Computed values

Compound & Space group & System & Functional & Remark & Result \\
\hline
tetragonal Ni1 P2 Si1 & No. 115 & neutral point defect P$_{Ni}$, 32-atom cell, from the pure elements & SOGGA & doubtful: it includes the strain energy of another functional's geometry & defect formation energy 0.69 eV \\
hexagonal Mg-Sc-Ga compound MgScGa(10$\bar{1}$0) surface & No. 194 & 4.1 Å film & r²SCAN+SOC & - & electronic DOS in a window of about ±0.2 eV centered on the Fermi energy 1.131 states/eV per atom \\
tetragonal Mn-Fe-Al compound MnFeAl$_{2}$ & No. 119 & - & r2SCAN & - & lattice constant a 3.660 Å; lattice parameter c 7.945 Å \\
W$_{4}$B$_{3}$ (tungsten boride) & - & (010) surface slab, about 8 Å thick, with Cr for the outermost W & r2SCAN & doubtful & electron work function 4.53 eV \\
tetragonal Hf-Zr-Cu compound Hf$_{4}$ZrCu & No. 123 & - & r2SCAN & - & ΔE$_{f}$ -0.04 eV/atom \\
tetragonal CaCuPtGe$_{2}$ (calcium copper platinum germanide) & No. 119 & (100)-oriented surface, 6.3 Å film & PBEsol & - & surface energy 1.12 J m⁻² \\
VTaC$_{2}$ (vanadium tantalum carbide) & - & (100) surface slab, about 13 Å thick, with W for the outermost V & r2SCAN & - & electron work function 3.98 eV \\
trigonal Sc-Ag-Au-Al compound Sc$_{2}$AgAuAl$_{2}$ & No. 143 & - & PBEsol & - & electronic DOS in a window of about ±0.4 eV centered on the Fermi energy 0.422 states/eV per atom \\
monoclinic ordered Rb$_{1.5}$K$_{0.5}$AuSb & No. 6 & neutral point defect V$_{Rb}$ (site 3 of 3), 32-atom cell & r2SCAN & - & average outward relaxation of the first-neighbor shell around the defect -0.059 Å; maximum host-atom displacement Δr$_{max}$ 0.695 Å \\
orthorhombic Cr-Mn-Ni compound CrMn$_{3}$Ni$_{2}$ & No. 38 & - & BEEF-vdW & - & calculated band gap 0.00 eV \\
Ti2Ni2Cu2InAl & P-4m2 & neutral Ti vacancy (8-fold site), 32-atom cell, from the pure elements & LDA & doubtful: it includes the strain energy of another functional's geometry & defect formation energy 2.35 eV \\
monoclinic ordered CdS$_{0.6}$Se$_{0.4}$ & No. 5 & neutral point defect Se$_{S}$ (site 1 of 2), 30-atom cell & r2SCAN & - & average outward relaxation of the first-neighbor shell around the defect 0.087 Å; maximum host-atom displacement Δr$_{max}$ 0.090 Å \\
orthorhombic Pt-Ni compound Pt$_{3}$Ni$_{7}$(110) surface & No. 25 & 6.3 Å film & HISS & doubtful: the cells may be in different spin or electronic states, so their differences needn't come from the stated change & net spin moment 0.79 μ_B/atom \\
orthorhombic La$_{3}$Ga$_{3}$Ge (lanthanum gallium germanide) & No. 44 & (010)-oriented surface, 6.6 Å film & r2SCAN & - & electronic DOS in a window of about ±0.2 eV centered on the Fermi energy 0.912 states/eV per atom \\
MgLaPd$_{2}$Ge$_{2}$ (magnesium lanthanum palladium germanide) & - & (10$\bar{1}$0) surface slab, about 8 Å thick (on the ordered crystal's own axes), with Ni for the outermost Pd & HSE06 & - & electron work function 3.75 eV \\
triclinic Sc5 Se5 Te1 & No. 2 & neutral point defect V$_{Se}$ (site 1 of 3), 33-atom cell, from the pure elements & r2SCAN & - & defect formation energy 4.57 eV \\